[AM05] Y5Ru2O12 (#12), Ru-site Rh (Rh_Ru), 1 out of 4 (remark: doubtful: it includes the strain energy of another functional's geometry): substitutional energy = 0.9 eV
[optB86b-vdW] La5Ru2Zn (#69), La-site Hf (Hf_La) (3-fold site), 1 out of 20 (remark: doubtful: it includes the strain energy of another functional's geometry): substitutional energy = 0.6 eV
[rVV10] ordered GeS1.5Se0.5 (#8), Se-site Te (Te_Se), 1 out of 6: substitutional energy = 0.4 eV
[DFT (LDA)] ordered Sc0.5In0.5N (#26), Sc-site Zr (Zr_Sc), 1 out of 8 (remark: doubtful: it includes the strain energy of another functional's geometry): substitutional energy = 0.9 eV
[DFT-PBEsol] Ag2ZnAsS4 (#82), As-site Ge (Ge_As), 1 out of 4: substitutional energy = -1.5 eV
[r2SCAN+SOC] Mg12AuIn3 (P4/mmm), Cd substituting for In (site 1 of 2), 1 in 6: substitutional energy = 0.2 eV
[SevenNet-l3i5+D3(BJ) (machine-learned potential)] SrSiO3 (P-1), H substituting for O (site 7 of 9), 1 in 18: substitutional energy = 5.7 eV
[BEEF-vdW] IrRhNi2 (#119), Rh-site Au (Au_Rh), 1 out of 9 (remark: doubtful: it includes the strain energy of another functional's geometry): substitutional energy = 1.1 eV
[DFT-PBEsol] ordered Ge0.75Si0.25 (#51), Ge-site C (C_Ge) (site 1 of 3), 1 out of 24: substitutional energy = 2.2 eV
[rVV10] 2H-NbSe2, Nb-site Te (Te_Nb), 1 out of 8: substitutional energy = 3.6 eV
[DFT-HSE06] Zr3Ag (Pm-3n), Cu substituting for Ag, 1 in 8: substitutional energy = 0.2 eV
[DFT-PBEsol] Fe3CoP4 (#6), Co-site Pt (Pt_Co), 1 out of 4: substitutional energy = 1.0 eV
[rev-vdW-DF2] Ge2As2Te5 (#164), As-site Sb (Sb_As), 1 out of 8: substitutional energy = -0.2 eV
[DFT (LDA)] CaCuBN (#129), Ca-site Pb (Pb_Ca), 1 out of 8 (remark: doubtful: it includes the strain energy of another functional's geometry): substitutional energy = 4.7 eV
[DFT-r2SCAN] Cs5CuO2Te (#123), Cu-site Cd (Cd_Cu), 1 out of 4: substitutional energy = 1.2 eV
[DFT-HSE06] SC16 GaAs (#205), As-site P (P_As), 1 out of 16 (remark: doubtful: it includes the strain energy of another functional's geometry): substitutional energy = 0.0 eV
[DFT-r2SCAN] Cu3Sn2Bi (#194), Sn-site In (In_Sn), 1 out of 12: substitutional energy = -0.1 eV
[PET-OMat-S (machine-learned potential)] AgSn2 (#139), Sn-site Ga (Ga_Sn), 1 out of 18 (remark: doubtful: it relaxed to a cell whose proportions differ from the given one's by over 8%): substitutional energy = 0.1 eV
[BEEF-vdW] Sc4Pt2Zn (#166), Sc-site Ti (Ti_Sc) (11-fold site), 1 out of 16: substitutional energy = 0.9 eV
[DFT-PBEsol] hexagonal Ga2S3, S-site Ge (Ge_S) (site 3 of 3), 1 out of 18: substitutional energy = 1.8 eV
[SevenNet-0+D3(BJ) (machine-learned potential)] Hf3Sn2S2Se8 (#164), Sn-site Sb (Sb_Sn), 1 out of 6: substitutional energy = 0.7 eV
[r2SCAN+SOC] PbHg3Te4 (#215), Pb-site Bi (Bi_Pb), 1 out of 4 (remark: doubtful: it includes the strain energy of another functional's geometry): substitutional energy = 0.7 eV
[MACE-MPA-0 (machine-learned potential)] Sc3As2Se (#12), As-site Sn (Sn_As), 1 out of 10: substitutional energy = 2.1 eV
[DFT-PBEsol] La4Rh (#141), La-site Sr (Sr_La), 1 out of 24: substitutional energy = 0.4 eV
[PET-OMat-S (machine-learned potential)] sudovikovite (PtSe2), Pt-site Ru (Ru_Pt), 1 out of 9 (remark: doubtful: it includes the strain energy of another functional's geometry): substitutional energy = 0.7 eV
[DFT-PBEsol] NaZr2VF11 (#12), F-site Cl (Cl_F) (site 4 of 5), 1 out of 22: substitutional energy = 2.6 eV
[optB88-vdW] La5Ru2Sn (#69), La-site Y (Y_La) (4-fold site), 1 out of 20 (remark: doubtful: it includes the strain energy of another functional's geometry): substitutional energy = -0.3 eV
[DFT-r2SCAN] URh2Ge2 (#67), Ge-site Sn (Sn_Ge) (5-fold site), 1 out of 12 (remark: not the ground state; doubtful: it includes the strain energy of another functional's geometry): substitutional energy = 0.2 eV
[DFT-HSE06] rock-salt InN (Fm-3m), Fe substituting for In, 1 in 16 (remark: doubtful: it includes the strain energy of another functional's geometry): substitutional energy = 0.2 eV
[r2SCAN+SOC] BeHgS2 (#115), Hg-site Al (Al_Hg), 1 out of 8: substitutional energy = -0.8 eV
[DFT-PBEsol] Sn2Ge9Si (#156), Sn-site Ga (Ga_Sn) (site 1 of 2), 1 out of 8 (remark: doubtful): substitutional energy = -0.3 eV
[DFT-PBEsol] HgZn2Se3 (#9), Hg-site Au (Au_Hg), 1 out of 6: substitutional energy = 1.2 eV